Calculated properties

Hf2SnS5Se (space group Cm) | r2SCAN+D3(BJ) | mixing energy relative to Hf₃S₅Se and Sn₃S₅Se in the Cm structure 21.10 meV/atom
Hg3Zn3Se4Te2 (space group Cm) | HSE | theoretical band gap 0.79 eV
GaAl7As8 (space group Amm2), Si substituting for Al (site 4 of 4), 1 in 21 | PET-MAD-S 1.6+D3(BJ) (machine-learned potential) | substitutional energy 1.07 eV
Ni₂PdSc₃ (110) (space group No. 123), thickness t = 4.5 Å | r²SCAN | density of states within about 0.2 eV of the Fermi energy 0.729 states/eV per atom
Co₃FeGe (001) (space group No. 63), thickness t = 7.9 Å | r2SCAN+rVV10 | E_vac − E_F 4.78 eV
hexagonal WSi2 (space group P6222), Li substituting for W, 1 in 9 | GGA-PBEsol | substitutional energy 1.32 eV
Ir₂Ca₃Ge₄ (010) (space group No. 12), thickness t = 8.6 Å | HSE (remark: doubtful: it includes the strain energy of another functional's geometry) | specific surface energy 1.01 J/m²
PtLaMg₂ (010) (space group No. 63), thickness t = 5.2 Å | GGA-PBEsol | E_vac − E_F 2.80 eV